First-principles data

Calculations on a t-HfO₂ (001) slab in vacuum (P42/nmc, 2 cation layers) (hkl in the 3.6 × 3.6 × 5.2 Å cell setting, 2 H₂O/25 Å² adsorbed on each face) with PBEsol on r²SCAN+rVV10 geometries (remark: the same calculation in r2SCAN+rVV10 missed its lab check; it may have no barrier to the lower form; only metastable) yield a surface energy (mean of both faces, relative to the crystal and free H2O at 0 K) of -0.11 J/m².
With PBEsol on r²SCAN+rVV10 geometries, we obtain for the 6-cation-layer rutile (P42/mnm) GeO₂(100) slab in vacuum (cell: 2×2, cell area: 51 Å², HF uptake: 3 per face per cell) (remark: not checked against measurements) a surface energy (mean of both faces, relative to the crystal and free HF at 0 K) of -0.12 J/m², an energy relative to the bulk rutile (P42/mnm) phase and free HF at 0 K of -31.5 meV per cation and an energy change from the bare film (per HF taken up, negative if favorable) of -1.216 eV.
With r²SCAN+rVV10, we obtain for a free-standing (110) film of 4 cation layers cut from non-polar orthorhombic (Pbcn) Hf0.5Zr0.5O2 (indexed on a 5.0 × 5.7 × 5.2 Å cell, Hf and Zr in alternate planes, with 3 H2O taken up on each face per 39 Å² cell) (remark: this method missed its lab check; it may have no barrier to the lower form; only metastable) a surface energy (mean of both faces, relative to the crystal and free H2O at 0 K) of -0.27 J/m² and an energy change from the bare film (per H2O taken up, negative if favorable) of -1.646 eV.
With PBEsol on r²SCAN+rVV10 geometries, we obtain for a free-standing (001) film of 10 cation layers cut from rutile (P42/mnm) TiO2 (2×2 cell, with 8 HF taken up on each face per 84 Å² cell) (remark: not checked against measurements) a surface energy (mean of both faces, relative to the crystal and free HF at 0 K) of -1.02 J/m² and an energy change from the bare film (per HF taken up, negative if favorable) of -1.527 eV.